DFT results

Within r2SCAN with HSE06 band edges, an As interstitial defect (As_i) in Ga3AlP4 [P-43m] (alloy with an ordered atomic arrangement) (remark: a lower state may be missing) is found to have a zero phonon line (hole capture at charge -1) of 1.26 eV, a relaxation energy (hole capture at charge -1) of 0.18 eV, a mean phonon energy (hole capture at charge -1) of 38 meV, a lower bound on the Huang Rhys factor (hole capture at charge -1) of 4.7, a classical barrier to nonradiative capture (hole capture at charge -1) of 1.63 eV and an emission width at 300 K (hole capture at charge -1) of 0.25 eV.
A Co substitutional on Mo (Co_Mo) in 2H-MoSe2 [P63/mmc] was studied in HSE06 hybrid DFT (remark: this method missed its lab check on levels), where its zero phonon line (hole capture at charge -2) equals 0.95 eV, its relaxation energy (hole capture at charge -2) equals 0.13 eV, its mean phonon energy (hole capture at charge -2) equals 22 meV, its lower bound on the Huang Rhys factor (hole capture at charge -2) equals 6.1, its classical barrier to nonradiative capture (hole capture at charge -2) equals 1.25 eV and its emission peak if radiative (hole capture at charge -2) equals 0.82 eV.
Within HSE06 hybrid DFT, a Fe substitutional on Al (Fe_Al) in Al2SbAs [P-4m2] (alloy with an ordered atomic arrangement) (remark: may be too deep; this method missed its lab check on levels) is found to have a zero phonon line (electron capture at charge 0) of 0.85 eV, a relaxation energy (electron capture at charge 0) of 0.12 eV, a mean phonon energy (electron capture at charge 0) of 38 meV, a lower bound on the Huang Rhys factor (electron capture at charge 0) of 3.1, a classical barrier to nonradiative capture (electron capture at charge 0) of 1.14 eV and an emission peak if radiative (electron capture at charge 0) of 0.74 eV.
A Ti substitutional on Mg (Ti_Mg) in MgZnSe2 [P-4m2] (alloy with an ordered atomic arrangement) was studied in r2SCAN+rVV10 with HSE06 band edges (remark: this method missed its lab check on levels), where its zero phonon line (hole capture at charge 0) equals 1.91 eV, its relaxation energy (hole capture at charge 0) equals 0.38 eV, its mean phonon energy (hole capture at charge 0) equals 25 meV, its lower bound on the Huang Rhys factor (hole capture at charge 0) equals 15.2, its classical barrier to nonradiative capture (hole capture at charge 0) equals 1.53 eV and its emission width at 300 K (hole capture at charge 0) equals 0.34 eV.
A Co interstitial defect (Co_i) in B-Ta2O5 [C2/c] was studied in r2SCAN with HSE06 band edges (remark: a lower state may be missing), where its zero phonon line (hole capture at charge +1) equals 3.19 eV, its relaxation energy (hole capture at charge +1) equals 0.91 eV, its mean phonon energy (hole capture at charge +1) equals 54 meV, its lower bound on the Huang Rhys factor (hole capture at charge +1) equals 16.9, its classical barrier to nonradiative capture (hole capture at charge +1) equals 1.42 eV and its emission width at 300 K (hole capture at charge +1) equals 0.59 eV.
Within HSE06 hybrid DFT, Ru on Pb's site in galena (PbS) [Fm-3m] (remark: this method missed its lab check on levels) is found to have a zero phonon line (hole capture at charge 0) of 0.49 eV, a relaxation energy (hole capture at charge 0) of 0.21 eV, a mean phonon energy (hole capture at charge 0) of 23 meV, a lower bound on the Huang Rhys factor (hole capture at charge 0) of 9.1, a classical barrier to nonradiative capture (hole capture at charge 0) of 0.09 eV and an emission peak if radiative (hole capture at charge 0) of 0.28 eV.
Within HSE06 hybrid DFT, a Rh substitutional on Si (Rh_Si) in hafnon (HfSiO4) is found to have a zero phonon line (electron capture at charge 0) of 3.98 eV, a relaxation energy (electron capture at charge 0) of 0.91 eV, a mean phonon energy (electron capture at charge 0) of 77 meV, a classical barrier to nonradiative capture (electron capture at charge 0) of 2.62 eV, an emission peak if radiative (electron capture at charge 0) of 3.08 eV and an emission width at 300 K (electron capture at charge 0) of 0.65 eV.
A Ti interstitial defect (Ti_i) in Ga7AlAs8 [F-43m] (alloy with an ordered atomic arrangement) was studied in DD-RSH-CAM (remark: a lower state may be missing; this method missed its lab check on levels), where its zero phonon line (electron capture at charge +2) equals 0.94 eV, its relaxation energy (electron capture at charge +2) equals 0.14 eV, its mean phonon energy (electron capture at charge +2) equals 25 meV, its lower bound on the Huang Rhys factor (electron capture at charge +2) equals 5.6, its classical barrier to nonradiative capture (electron capture at charge +2) equals 1.15 eV and its emission peak if radiative (electron capture at charge +2) equals 0.80 eV.